First-principles data

Crystal	Space group	Case	Method	Remark	Result
amorphous In-Ga-Zn oxide (In:Ga:Zn = 1:3:2)	-	O atom (of a hydroxyl; neighbours Zn at 2.08 Å (which has 5 O), In at 2.27 Å (6 O), In at 2.32 Å (6 O); H at 0.971 Å; 0.97 Å from the defect) at interstitial H (charge +1; as a hydroxyl; nearest metals Zn at 2.4 Å, In at 2.5 Å, In at 2.8 Å, Ga at 2.9 Å and Zn at 2.9 Å), 1 eV broadening, energy scale calibrated to ZnO's measured peak	LAK with a full core hole on r²SCAN geometries	such values missed their lab check; a learned potential made the glass	leading-edge position of the O K-edge XAS at σ_abs = 0.25 Mb 533.35 eV; spectral centroid E_c of the oxygen K-edge absorption in the range 528 to 548 eV 539.04 eV; energy position of peak 1 of 2 in the O K-edge X-ray absorption near-edge structure 534.8 eV; position of the 2nd of 2 oxygen K-edge absorption peaks 539.3 eV
gas-phase reaction BH2(SiMe3) → BH2 + SiMe3	-	-	a collision-limit estimate on ωB97M(2)//PBE0-D3(BJ)	not checked against measurements	upper-limit estimate of log10(k_∞ / s⁻¹) at T = 200 °C -22.4; upper-limit estimate of log10(k_∞ / s⁻¹) at T = 300 °C -15.4; upper-limit estimate of log10(k_∞ / s⁻¹) at T = 400 °C -10.5
O-covered Ir(111) (0.25 ML, fcc sites, 2×2)	-	O atom (bonded to 2 O) of intact adsorbed O3, adsorbed at a surface density of 0.98 × 10¹⁴ per cm²	r²SCAN ΔSCF on r²SCAN+rVV10 geometries	at best metastable, as a reacted form is lower	O 1s binding energy (referenced to the Fermi level, calibrated to one measured line) 532.61 eV
HfF₄(100) with one added HfF₄ unit	-	reaction Hf(hfac)2* + 2 F* → HfF2(hfac)2(g) at the added Hf atom (originally bonded to 6 F), lateral cell area of 1.52 nm²	r²SCAN+rVV10	not checked against measurements	ΔE_des of the etch product 2.88 eV
Si substituting for Ti at the coincidence interface of C54 TiSi2(001) with Ti-terminated TiN(111)	-	interfacial area of 1.38 nm² per antisite, 7:19 surface-cell matching, rotated 4.2°, strains of -3.1% and -3.6% applied to TiN, a the shortest and c the longest lattice axis	RPBE	the same calculation in r2SCAN missed its lab check; an idealized interface, with no sites tried inside the TiN; the host has moments that may be an artifact; the interface was relaxed in a higher electronic state; the conductor would break within itself first	Rice–Wang change in the work of separation per antisite atom on the TiSi₂ fracture surface (negative if embrittling) -0.50 eV
t-HfO₂ (space group P42/nmc) with uncompensated vacancies on 3.12% of the O sublattice	-	in-plane lattice fixed to that of the (111)-oriented polar phase under -2% biaxial strain, own lowest-energy orientation, Hf₃₂O₆₂ supercell	DFT-LDA	not checked against measurements; the tetragonal cell is distorted, and is tetragonal only on average	shortest edge length of the pseudo-cubic unit cell 5.045 Å; intermediate pseudo-cubic cell parameter 5.046 Å; maximum pseudocubic lattice parameter 5.172 Å
4H-SiC	-	Al substitutional on C, 4H phase, defect on the C h site, charge state -1, without free-carrier scattering, orientationally averaged	HSE06 (partly with r²SCAN force constants) + T-matrix and Boltzmann transport	the same calculation in r2SCAN missed its lab check on dopants that give free carriers; the defect's scattering is probably a little low; from a small supercell, whose images affect the defect strongly	threshold defect concentration (10% decrease in lattice thermal conductivity κ_lat, 300 K) 3.7e+18 cm⁻³; threshold defect concentration (50% decrease in lattice thermal conductivity κ_lat, 300 K) 7.4e+19 cm⁻³
Ni_3 supported on non-terminated Ge(100) with a p(2×2) buckled-dimer structure	-	lowest energy found, reactions with the surface allowed	rev-vdW-DF2	the same calculation in r2SCAN+rVV10 missed its lab check; an atom lies within the surface; it reacts with the surface, and a lower structure may well be missing; the program warned about an electronic state	average binding energy per atom of the supported cluster, free-atom reference (positive = bound) 4.46 eV
CoSi₂	#225	interstitial Ta diffusion	r2SCAN meta-GGA	-	Q_Bader(Ta), lowest-energy state 1.10 e; local magnetic moment on Ta in the most stable configuration 0.0 μB; ΔV_rel (ground state) 17.2 Å^3; nearest tantalum-silicon separation in the lowest-energy state 2.52 Å; nearest tantalum-cobalt separation in the lowest-energy state 2.63 Å
prereaction complex for gas-phase formation of BCl₂OCH(CH₃)₂ and HCl from BCl₃ and CH₃CH(CH₃)OH by protonolysis	-	singlet state	ωB97X-D3(BJ)	-	scissile B–Cl bond distance 1.82 Å; Mayer bond order of the B–Cl bond broken in the reaction 1.18; scissile H–O bond distance 0.97 Å; Mayer bond order of the H–O bond broken in the reaction 0.90; boron–oxygen distance for the bond that the reaction forms 1.59 Å; bond order (Mayer) of the B–O bond formed on going from reactants to products 0.73
the gas-phase reaction MgCl(NH2) → MgCl + NH2	-	-	ωB97M-V//PBE0-D3(BJ)	not checked against measurements	ΔH_diss(298 K) of the bond 354.2 kJ/mol; reaction free energy at 298 K and 1 bar 313 kJ/mol; reaction free energy at 500 K and 1 bar 284 kJ/mol; reaction free energy at 700 K and 1 bar 257 kJ/mol
TaN	P-6m2	free-standing 0.43 nm diameter [2-1-10] nanowire, 4 atoms per repeat, as Ta2N2, 300 K, current along the wire	PBEsol on rescaled r²SCAN geometries	not checked against measurements	ballistic-limit conductance (chemical potential shift Δμ = -0.2 eV) 1.82 G₀; ballistic-limit conductance (chemical potential shift Δμ = -0.1 eV) 1.97 G₀; ballistic-limit conductance (chemical potential shift Δμ = +0.1 eV) 2.09 G₀; ballistic-limit conductance (chemical potential shift Δμ = +0.2 eV) 2.65 G₀
gaseous IrCp	-	name: (cyclopentadienyl)iridium	r²SCAN-D4//ωB97X-D3(BJ)	not checked against measurements	IP_vert 6.65 eV; adiabatic ionization energy 6.60 eV; EA_vert 1.12 eV; adiabatic electron affinity 1.21 eV; first VDE of the corresponding monoanion 1.48 eV
gaseous MoSF	-	name: fluorosulfidomolybdenum	r²SCAN-D4//ωB97X-D3(BJ)	not checked against measurements; a ground state's spin is unsure	adiabatic electron affinity 1.66 eV; first VDE of the corresponding monoanion 1.82 eV
otherwise H-covered Si(001)-2×1	-	reaction Ge2H6(g) → GeH3* + GeH3* (dissociative adsorption) at neighbouring atoms of two dimers in one row (bare Si and bare Si), 2.36 nm² cell	transition-state theory on r²SCAN+rVV10	this method missed its lab check on barriers; a lower path may exist	log10 of the reaction rate per free site in s⁻¹ from the gas at 1 Torr and 400 °C 0.3; log10 of the reaction rate per free site in s⁻¹ from the gas at 1 Torr and 600 °C 0.6; log10 of the reaction rate per free site in s⁻¹ from the gas at 1 Torr and 800 °C 0.8; log10 of the reaction rate per free site in s⁻¹ from the gas at 1 Torr and 1000 °C 1.0; log10 k_ads→TS (k in s⁻¹) at 400 °C 8.1; log10 k_ads→TS (k in s⁻¹) at 600 °C 9.0
gaseous P2	-	name: diphosphorus	binary-encounter-Bethe (BEB) theory on Hartree-Fock orbitals with an ωB97M-V threshold	not checked against measurements	total electron impact ionisation cross-section at 12 eV 0.741 Å²; total electron impact ionisation cross-section at 15 eV 2.21 Å²; total electron impact ionisation cross-section at 20 eV 4.15 Å²; total electron impact ionisation cross-section at 30 eV 6.31 Å²; total electron impact ionisation cross-section at 50 eV 7.45 Å²; total electron impact ionisation cross-section at 70 eV 7.30 Å²
amorphous Al2O3 with 7.2 OH per nm²	-	Cl atom (bonded to Hf; accepting 3 H bonds from O) of intact adsorbed HfCp2Cl2, coverage 0.90 per nm²	PBEsol ΔSCF on r²SCAN+rVV10 geometries	not checked against measurements; one small patch, and a learned potential made the glass; the surface is metastable, as it has a lower form	core-level Cl 2p3/2 binding-energy shift (relative to Cl bonded to Hf in gaseous HfCp2Cl2) -0.80 eV
gas-phase reaction SiF4 → SiF3 + F	-	-	r²SCAN+rVV10//PBE0-D3(BJ)	-	reaction enthalpy at 298 K 671.9 kJ/mol
RhCl(PF₃)₂(a) → Rh(PF₃)₂(a) + Cl(a) on the Rh(111) surface with a preadsorbed chlorine density of 2.5 atoms/nm²	-	simulation cell of 1.57 nm² in the surface plane	harmonic transition-state theory on RPBE//rev-vdW-DF2	may be too fast, as any rise to the separated fragments isn't counted	log10(reaction probability per collision from the gas) at 300 °C, site blocking by the layer ignored 0.0
a free-standing (011) film of 8 cation layers cut from monoclinic (P21/c) ZrO2	-	with 1 × (O replaced by 2 Cl) on each face per 38 Å² cell	r²SCAN+rVV10	not checked against measurements; the k-mesh can miss a band edge	average ionization potential of the two surfaces 8.58 eV; mean electron affinity of the two faces 4.46 eV; calculated bandgap energy (counting any surface states) 4.1 eV
a bilayer of α-In2Se3-type Ga2S3 (fourfold side up) on α-In2Se3-type Ga2S3 (fourfold side down) sliding from AbBcA BaCcB to AbBcA CbAaC stacking	-	sites lettered from the bottom, anions in capitals	rev-vdW-DF2	not checked against measurements; sensitive to the choice of valence shells; a change to the β form may be easier than sliding	energy barrier for interlayer sliding 15.69 meV per unit cell; areal sliding energy barrier 1.385 meV/Å²
amorphous InGaZnO_x (In/Ga/Zn molar ratio 1/1/2)	-	Ga atom (bonded to 4 O at 1.82 to 1.86 Å), quenched structure 5, no defects	LAK on r²SCAN geometries	such values missed their lab check; a learned potential made the glass	gallium-71 quadrupolar coupling C_Q 10.3 MHz
the gas-phase dissociation CH3CCl3 → CCl3CH2 + H	-	parent molecule: 1,1,1-trichloroethane	B2GP-PLYP-D3(BJ)//ωB97X-D3(BJ)	not checked against measurements	0 K bond dissociation energy 4.31 eV
first intermediate of Si-N bond cleavage by HF in the silicon nitride cluster model Si(NHSiH₃)F₂-NHSiH₃ in water	-	3 further explicit waters, etchant at 1 mol/L, associative path; at this point: adduct	B3LYP-D4/C-PCM	-	r(Si–N_leaving) 1.766 Å